DFT results

## TiNbN2 (P-6m2, hexagonal)
PBEsol results
formation energy: -1.51 eV atom⁻¹

## Mg3MnZn2O6 (P3m1, trigonal)
HSE03 results
remark: not the ground state
highest spin magnetic moment among all atomic sites: 4.008 Bohr magnetons

## VTi3O8 (C222, orthorhombic), in the NbTi3O8 lattice
LDA results
remark: doubtful
near-Fermi-level density of states (DOS, window half-width ≈ 0.4 eV): 0.303 states/eV per atom
DOS spin polarization near EF: 80.04 %

## Ta2O5 (Cmmm, orthorhombic), (001)-plane biaxial strain: +0.8%
PET-OMAD-S (machine-learned potential) results
lowest zone-centre optic mode frequency (negative when imaginary): 37.48 cm^-1

## ordered Cd0.25Zn0.75S0.5Te0.5 (Cmm2, orthorhombic), +2% equibiaxial strain in (010), other strain components zero
PBEsol results
strain energy per atom: 6.934 meV atom⁻¹
average of the two in-plane principal stresses (tension taken as positive): 2.412 GPa

## MoGa7 (Fm-3m, cubic)
PET-OMat-S (machine-learned potential) results
lowest zone-centre optic mode frequency (negative when imaginary): 37.27 cm^-1

## MgAl2CGe (P3m1, trigonal)
PET-OMat-S (machine-learned potential) results
C11: 109.2 GPa
C12: 88.85 GPa
C13: 55.13 GPa
C33: 109.2 GPa
C44: 41.76 GPa

## ordered Hg0.5Zn0.5S (P3m1, trigonal), -3.6% equibiaxial strain in (0001), other strain components zero
PBEsol results
⟨dNN⟩: 2.319 Å
minimum first-shell coordination distance d_min of S: 2.261 Å
longest center-to-vertex distance in the S coordination polyhedron: 2.484 Å

## Co5Cu (P-62m), +3.6% uniaxial strain along [1-100]
PBEsol results
lattice parameter a: 4.364 Å
c-axis lattice parameter: 3.974 Å
density: 9.314 g/cm^3
⟨dNN⟩: 2.445 Å
minimum first-shell coordination distance d_min of Cu: 2.458 Å
longest center-to-vertex distance in the Cu coordination polyhedron: 2.547 Å

## ordered Ni2Ge0.5Si0.5 (P-6m2, hexagonal), 6 GPa
r²SCAN results
near-Fermi-level density of states (DOS, window half-width ≈ 0.2 eV): 0.558 states/eV per atom

## MoReSe4, atomically thin sheet, biaxial in-plane strain ε = +3%
PBE results
computed energy band gap: 0.00 eV

## Zn2NiO3 (P-3m1, trigonal), (0001)-plane biaxial strain: -3%
r2SCAN+rVV10 results
highest spin magnetic moment among all atomic sites: 1.622 Bohr magnetons
strain energy per atom: 18.96 meV atom⁻¹
average of the two in-plane principal stresses (tension taken as positive): -11.05 GPa